{"formula": "gas-phase dissociative electron attachment e⁻ + ZnCl(hmds) → Zn(hmds) + Cl⁻", "case": "hmds: bis(trimethylsilyl)amido", "xc": "r²SCAN-D4//ωB97X-D3(BJ)", "remark": "not checked against measurements", "thermochemical threshold energy at 0 K [eV]": 1.03}
{"formula": "dissociative (e,2e) ionization of gas-phase W(C6H6) to W⁺ and neutral C6H6", "xc": "ωB97M-V//ωB97X-D3(BJ)", "remark": "not checked against measurements; a ground state's spin is unsure", "thermochemical threshold energy at 0 K [eV]": 9.52}
{"formula": "dissociative (e,2e) reaction of gas-phase CH3CCl3 leading to atomic H and rearranged CCl3CH2⁺", "case": "parent molecule: 1,1,1-trichloroethane", "xc": "B2GP-PLYP-D3(BJ)//ωB97X-D3(BJ)", "remark": "this method's mean absolute error is over its lab check's limit", "thermochemical threshold energy at 0 K [eV]": 11.88}
{"formula": "neutral loss of OAc on electron ionization of gaseous Rh(OAc)2 (products: Rh(OAc)⁺ + OAc + 2 e⁻)", "xc": "ωB97M-V//ωB97X-D3(BJ)", "remark": "not checked against measurements", "thermochemical threshold energy at 0 K [eV]": 11.94}
{"formula": "gas-phase ion-pair formation e⁻ + MeCH=NH → CH3CNH⁺ + H⁻ + e⁻", "case": "parent molecule: ethanimine", "xc": "CCSD(T)//ωB97X-D3(BJ)", "remark": "not checked against measurements", "thermochemical threshold energy at 0 K [eV]": 9.55}
{"formula": "EI fragmentation InH(OH)2 + e⁻ → [OH]⁺ + InH(OH) + 2e⁻ (gas phase)", "xc": "PBE0-D3(BJ)//ωB97X-D3(BJ)", "remark": "not checked against measurements", "thermochemical threshold energy at 0 K [eV]": 16.54}
{"formula": "gas-phase dissociative ionization e⁻ + InCl(OtBu) → In(OtBu)⁺ + Cl + 2 e⁻", "xc": "B2GP-PLYP-D3(BJ)//ωB97X-D3(BJ)", "remark": "not checked against measurements", "thermochemical threshold energy at 0 K [eV]": 10.20}
{"formula": "the gas-phase dissociative electron attachment e⁻ + Fe(CO) → Fe⁻ + CO", "xc": "PBE0-D3(BJ)//ωB97X-D3(BJ)", "remark": "not checked against measurements; a ground state's spin is unsure; the neutral has a lower form", "thermochemical threshold energy at 0 K [eV]": 0.32}